- TlAlPAs [P3m1]: SCAN calculated band gap 0.00 eV